Simulation summary

An O atom (bonded to 3 Ga; 2.70 Å from the defect) at interstitial H (charge -1; as a hydroxyl; nearest metals Ga at 2.4 Å, In at 2.8 Å, Ga at 2.9 Å, Ga at 3.1 Å and Ga at 3.4 Å) in amorphous indium gallium oxide with an atomic In:Ga ratio of 1:2 was studied in r²SCAN (remark: not checked against measurements; a learned potential made the glass; metals trap two of the electrons, and in HSE06 such forms are almost never as stable as charge +1; without the cell's charged background, about 0.2 eV higher per unit of positive charge; with the core hole its sign may differ), where its initial-state O 1s core-level shift (CLS) from the mean O binding energy in the defect-free film equals 0.18 eV and its initial-state chemical shift of the O 1s XPS binding energy from the same atom's defect-free value equals 0.08 eV.
Within r²SCAN, an O atom (bonded to 2 In and 2 Zn; 3.08 Å from the defect) at an O vacancy (charge 0; the missing O was bonded to 4 Zn; nearest metals Zn at 1.6 Å, Zn at 1.7 Å, Zn at 1.8 Å, Zn at 2.4 Å and Zn at 3.4 Å) in amorphous indium zinc oxide with an atomic In:Zn ratio of 1:2 (remark: not checked against measurements; a learned potential made the glass; with the core hole its sign may differ) is found to have an initial-state O 1s core-level shift (CLS) from the mean O binding energy in the defect-free film of 0.12 eV and an initial-state chemical shift of the O 1s XPS binding energy from the same atom's defect-free value of 0.03 eV.
Within r²SCAN, an O atom (neighbours Zn at 1.91 Å (which has 4 O), Zn at 1.93 Å (4 O), Zn at 1.97 Å (4 O), In at 2.27 Å (6 O); 3.56 Å from the defect) at an O vacancy holding one H (charge +1; as H on metal; the missing O was bonded to 1 In and 3 Zn; nearest metals In at 1.8 Å, Zn at 2.1 Å, Zn at 2.2 Å, Zn at 2.2 Å and In at 3.3 Å) in amorphous In-Zn oxide (In:Zn = 1:3) (remark: not checked against measurements; a learned potential made the glass; without the cell's charged background, about 0.2 eV higher per unit of positive charge; with the core hole its sign may differ) is found to have an initial-state O 1s core-level shift (CLS) from the mean O binding energy in the defect-free film of -0.36 eV and an initial-state chemical shift of the O 1s XPS binding energy from the same atom's defect-free value of -0.45 eV.
An O atom (bonded to 3 In and 1 Ga; 3.70 Å from the defect) at an O vacancy holding one H (charge +1; as H on metal; the missing O was bonded to 2 In and 1 Ga; nearest metals In at 2.0 Å, Ga at 2.0 Å, In at 2.1 Å, Ga at 3.2 Å and Zn at 3.6 Å) in a-In–Ga–Zn–O with cation ratio In:Ga:Zn = 2:1:2 was studied in r²SCAN (remark: not checked against measurements; a learned potential made the glass; includes a lasting rearrangement of the glass; without the cell's charged background, about 0.2 eV higher per unit of positive charge; with the core hole its sign may differ), where its initial-state O 1s core-level shift (CLS) from the mean O binding energy in the defect-free film equals 0.15 eV and its initial-state chemical shift of the O 1s XPS binding energy from the same atom's defect-free value equals 0.36 eV.
Within r²SCAN, an O atom (bonded to 2 In, 1 Ga and 1 Zn; 2.91 Å from the defect) at an O vacancy (charge 0; the missing O was bonded to 1 Ga and 3 Zn; nearest metals Ga at 1.4 Å, Zn at 1.7 Å, Zn at 1.7 Å, Zn at 2.3 Å and Zn at 3.3 Å) in a-In–Ga–Zn–O with cation ratio In:Ga:Zn = 1:1:2 (remark: not checked against measurements; a learned potential made the glass; with the core hole its sign may differ) is found to have an initial-state O 1s core-level shift (CLS) from the mean O binding energy in the defect-free film of -0.04 eV and an initial-state chemical shift of the O 1s XPS binding energy from the same atom's defect-free value of -0.10 eV.
Within r²SCAN, an O atom (bonded to 2 In and 2 Zn; 3.28 Å from the defect) at an O vacancy (charge 0; the missing O was bonded to 1 In, 1 Ga and 1 Zn; nearest metals Ga at 1.4 Å, Zn at 1.6 Å, In at 2.1 Å, Zn at 3.3 Å and Zn at 3.4 Å) in a-In–Ga–Zn–O with cation ratio In:Ga:Zn = 5:1:3 (remark: not checked against measurements; a learned potential made the glass; with the core hole its sign may differ) is found to have an initial-state O 1s core-level shift (CLS) from the mean O binding energy in the defect-free film of 0.23 eV and an initial-state chemical shift of the O 1s XPS binding energy from the same atom's defect-free value of -0.05 eV.
Within r²SCAN, an O atom (bonded to 2 In and 1 Ga; 3.33 Å from the defect) at interstitial H (charge -1; as H on metal; nearest metals Ga at 1.7 Å, In at 2.3 Å, Ga at 2.9 Å, Ga at 3.2 Å and In at 3.3 Å) in amorphous In-Ga oxide (In:Ga = 3:1) (remark: not checked against measurements; a learned potential made the glass; usually not the lowest form at this charge; without the cell's charged background, about 0.2 eV higher per unit of positive charge; with the core hole its sign may differ) is found to have an initial-state O 1s core-level shift (CLS) from the mean O binding energy in the defect-free film of -0.65 eV and an initial-state chemical shift of the O 1s XPS binding energy from the same atom's defect-free value of -0.13 eV.
Within r²SCAN, an O atom (bonded to 3 Ga; 3.81 Å from the defect) at interstitial H (charge +1; as a hydroxyl; nearest metals Zn at 2.4 Å, Ga at 2.5 Å, Ga at 2.5 Å, In at 2.7 Å and In at 2.8 Å) in amorphous In-Ga-Zn oxide (In:Ga:Zn = 1:4:1) (remark: not checked against measurements; a learned potential made the glass; without the cell's charged background, about 0.2 eV higher per unit of positive charge; with the core hole its sign may differ) is found to have an initial-state O 1s core-level shift (CLS) from the mean O binding energy in the defect-free film of -0.48 eV and an initial-state chemical shift of the O 1s XPS binding energy from the same atom's defect-free value of 0.06 eV.